DFT results

crystal & space group & system & theory & result \\
\hline
IrWO4 & I41md & +1.6% uniaxial strain along [100] & r2SCAN & c-axis length 6.247 Å; mass per unit volume 10.79 g cm⁻³; mean nearest-neighbor separation 1.969 Å; shortest bond length from Ir to its first coordination sphere 2.020 Å; first-shell Ir bond distance (max.) 2.084 Å; strain averaged over the two transverse directions -0.328 % \\
Ti4MoCu3 & P4/mmm & -1.6% uniaxial strain along [100] & r2SCAN & c-axis length 12.14 Å; mass per unit volume 6.724 g cm⁻³; mean nearest-neighbor separation 2.670 Å; shortest bond length from Cu to its first coordination sphere 2.661 Å; first-shell Cu bond distance (max.) 3.152 Å; strain averaged over the two transverse directions 0.610 % \\
Cu5Al4 & I4/mmm, no. 139 & under uniaxial strain of -2% in the [100] direction & r2SCAN & c-axis length 3.769 Å; mass per unit volume 6.139 g cm⁻³; mean nearest-neighbor separation 2.521 Å; shortest bond length from Cu to its first coordination sphere 2.472 Å; first-shell Cu bond distance (max.) 2.645 Å; strain averaged over the two transverse directions 0.702 % \\
Pd2CuSn4 & R-3m & +2% biaxial strain in the (11-20) plane & r2SCAN & c-axis length 27.76 Å; mass per unit volume 8.448 g cm⁻³; mean nearest-neighbor separation 2.694 Å; shortest bond length from Cu to its first coordination sphere 2.638 Å; first-shell Cu bond distance (max.) 2.789 Å; out-of-plane strain normal to (11-20) -2.465 % \\